First-principles data

| crystal | system | theory | closest approach of the molecule's S to any surface Ru atom [Å] | closest approach of the molecule's H to any surface O atom [Å] | total Bader charge of the adsorbed molecule [e] |
|---|---|---|---|---|---|
| Ru(0001) with O adatoms occupying 25% of the hcp hollow sites in a (2×2) array | butanethiol adsorbed, 1.01 nm² cell | r2SCAN+rVV10 | 2.40 | 2.27 | 0.14 |